Simulation summary

PET-OMat-S+D3(BJ) (machine-learned potential) gives a (010)-oriented Na₂PtS₂ surface (space group Immm) (slab thickness = 9.9 Å) a surface energy of 0.77 J/m². r2SCAN+SOC predicts that a (010)-oriented CdCu₂GeS₃Te surface (space group Cm) (slab thickness = 11.9 Å) (remark: doubtful: it includes the strain energy of another functional's geometry) has a surface energy of 0.49 J/m². hybrid DFT (HSE06) predicts that the (010) surface of K2N2F (space group C2/m) (7.6 Å film) (remark: doubtful: it includes the strain energy of another functional's geometry) has a surface energy of 0.24 J/m². HSEsol predicts that the (100) surface of Sc2HfGe2 (space group P4/mbm) (3.6 Å film) (remark: doubtful: it includes the strain energy of another functional's geometry) has a surface energy of 2.06 J/m². MEAM (force field) predicts that a (311)-oriented L12 FePd₃ surface (slab thickness = 5.8 Å) has a surface energy of 2.03 J/m². DFT (r2SCAN) gives a (11-20)-oriented Bi₂O₆U surface (space group P-3m1) (slab thickness = 3.9 Å) a surface energy of 0.27 J/m². hybrid DFT (HSE06) predicts that the (110) surface of ZnPo (space group F-43m) (6.7 Å film) has a surface energy of 0.22 J/m². SOGGA predicts that the (110) surface of Ga (space group Cmcm) (10.5 Å film) (remark: doubtful: it includes the strain energy of another functional's geometry) has a surface energy of 0.66 J/m². When Ga (Cmce) is measured, the mean surface energy is 0.77 J/m² (293 K). hybrid DFT (HSE06) predicts that a (101)-oriented In₂PdSn₄Sr₂ surface (space group I4/mmm) (slab thickness = 17.0 Å) (remark: doubtful: it includes the strain energy of another functional's geometry) has a surface energy of 0.51 J/m². DFT (r2SCAN) predicts that a (001)-oriented VW₂ surface (space group I4/mmm) (slab thickness = 18.5 Å) has a surface energy of 4.53 J/m². DFT (PBEsol) gives a (100)-oriented AuRbS₂Se surface (space group C2/c) (slab thickness = 12.1 Å) a surface energy of 0.18 J/m². DFT (r2SCAN) gives a (10-11)-oriented Hf₂N₄Zr₃ surface (space group P-3m1) (slab thickness = 10.9 Å) a surface energy of 2.21 J/m². DFT (PBEsol) predicts that a (11-20)-oriented AlCoNiPt surface (space group R3m) (slab thickness = 4.0 Å) has a surface energy of 1.99 J/m². DFT (r2SCAN) predicts that a (110)-oriented Mo₂RuTi₂ surface (space group I4/mmm) (slab thickness = 4.4 Å) has a surface energy of 2.67 J/m². hybrid DFT (HSE06) predicts that the (101) surface of Ba5Zn4Ga (space group P4/mmm) (11.7 Å film) (remark: doubtful: it includes the strain energy of another functional's geometry) has a surface energy of 0.58 J/m². vdW-DF3-opt2 gives a (010)-oriented AlN₆Sc₅ surface (space group Cmmm) (slab thickness = 13.2 Å) (remark: doubtful: it includes the strain energy of another functional's geometry) a surface energy of 1.37 J/m².